{"compound": "wurtzite AlN", "space_group": "P63mc", "system": "S on N's site next to Zr on Al's site, charge 0, spin 1, about C3v symmetry, nucleus: Al with 4 N at 1.87 to 1.96 Å, 2.76 Å from the atom with the most spin, mean of 3 alike", "method": "r2SCAN on HSE06 geometries", "remark": "the isotropic part lacks core polarization", "isotropic ²⁷Al HFCC [MHz]": 2.16, "²⁷Al anisotropic hyperfine constant b (A∥ = a + 2b) [MHz]": 0.60}